DFT results

| Compound | System | Theory | Remark | Mean absolute ¹¹⁵In NQCC (C_Q) for 16 sites occupied by In [MHz] | Minimum magnitude of the ¹¹⁵In quadrupolar coupling constant C_Q over 16 In sites [MHz] | Highest absolute value of C_Q(¹¹⁵In) across 16 sites occupied by indium [MHz] | ¹¹⁵In C_Q magnitude std. dev. (1σ, 16 In sites) [MHz] | Absolute value of C_Q(¹¹⁵In), averaged over the 4 sites with 3-fold oxygen coordination [MHz] | Absolute value of C_Q(¹¹⁵In), averaged over the 4 sites with 4-fold oxygen coordination [MHz] |
|---|---|---|---|---|---|---|---|---|---|
| amorphous InGaZnO$_{4}$ generated with a cooling rate of 3 K/ps | metal with a share of the trapped electrons at an O vacancy holding one H (charge -1; with two electrons trapped on metals) | r²SCAN | such values missed their lab check, which had only other elements; a learned potential made the glass; some sites may ionize in a larger cell; some sites include a lasting rearrangement of the glass; most sites are probably less stable than at charge +1 | 244 | 119 | 406 | 98 | 338 | 203 |